formula	system	functional	remark	result
a free-standing (110) film of 8 cation layers cut from monoclinic (P21/c) ZrO2	with 5 H2O taken up on each face per 39 Å² cell	one-shot HSE06 on r2SCAN+rVV10 orbitals and geometries	not checked against measurements; some molecules are loosely bound and turn easily; sensitive to the arrangement of H; the k-mesh can miss a band edge	IP (average of both sides) 7.53 eV; E_vac − E_CBM averaged over both faces 2.01 eV; calculated bandgap (counting any surface states) 5.52 eV
substrate-free HfO2 film with a thickness of 2 cation layers, cut parallel to the (111) plane of the polar Pca21 crystal	polar along c, added OH⁻/H⁺ ion pairs at 1 per 45 Å² cell, anion on the positive face and cation on the negative	HSE06 on r2SCAN+rVV10 geometries	not checked against measurements; sensitive to the arrangement of H; the k-mesh can miss a band edge	IP of the P+ surface 7.80 eV; IE of the P⁻ face 6.98 eV; EA (positive polar face) 2.24 eV; EA of the negatively polarized surface 1.41 eV; calculated bandgap (counting any surface states) 5.57 eV
a free-standing (001) film of 6 cation layers cut from antipolar orthorhombic (Pbca) Hf0.5Zr0.5O2	indexed on a 10.0 × 5.2 × 5.1 Å cell, Hf and Zr in alternate planes, with 5 H2O taken up on each face per 53 Å² cell	one-shot HSE06 on r2SCAN+rVV10 orbitals and geometries	not checked against measurements; some molecules are loosely bound and turn easily; sensitive to the arrangement of H; the k-mesh can miss a band edge	IP (average of both sides) 7.33 eV; E_vac − E_CBM averaged over both faces 1.52 eV; calculated bandgap (counting any surface states) 5.81 eV